Computed values

* InGaZnO$_4$ quenched into the amorphous state at 270 K ps⁻¹, O atom (bonded to 3 In and 1 Ga; 3.29 Å from the defect) at an O vacancy (charge 0; the missing O was bonded to 2 In and 1 Ga; nearest metals Ga at 1.1 Å, In at 2.0 Å, In at 3.0 Å, Zn at 3.2 Å and In at 3.6 Å): DFT-r2SCAN (remark: such values missed their lab check; a learned potential made the glass; includes a lasting rearrangement of the glass) electric quadrupole coupling constant C_Q of the O-17 nucleus -2.34 MHz, electric field gradient asymmetry parameter 0.73
* BH$_3$ on amorphous SiO$_2$ with 4.1 OH/nm², coverage 0.69 per nm², intact: ωB97M-V//r2SCAN+rVV10 (remark: the same calculation in r2SCAN+rVV10 missed its lab check; one small patch, and a learned potential made the glass; counts from the monomer, though the vapour can be largely dimers; the surface is metastable, as it has a lower form; at best metastable, as a reacted form is lower in r2SCAN+rVV10) binding energy to the surface (negative if bound) -0.91 eV
* wurtzite-type AlN with calcium substituted on 16.7% and zirconium on 16.7% of the cation sites, stress-free, one quasi-random Al32Ca8Zr8N48 cell: HSE06 on r2SCAN+rVV10 geometries (remark: this method missed its lab check) calculated energy band gap (counting any defect levels) 2.7 eV
* reaction C2H6* → 2 CH3* on Si-terminated C54-TiSi2(111): rev-vdW-DF2 (remark: this method missed its lab check) E$_a$ from the adsorbed reactant 2.55 eV, E$_a$,app (from the gas-phase reactant) 2.34 eV